First-principles data

formula & space group & functional & Debye temperature from elastic constants [K] \\
\hline
PdAuZn & I4mm & PBEsol & 212.8 \\
MgAgInSn & P3m1 & PBEsol & 195.6 \\
Cs2CaThSe4 & P2/m & PET-MAD-S 1.6+D3(BJ) (machine-learned potential) & 212.8 \\
NiAl7 & C2/m & PBEsol & 487.0 \\
thortveitite-type In2Si2O7 & - & PBEsol & 518.7 \\
Ta3TiW4 & Cmmm & PBEsol & 264.3 \\
Sc2HfO2 & Immm & PBEsol & 443.0 \\
CaBiAsO6 & P312 & PBEsol & 407.7 \\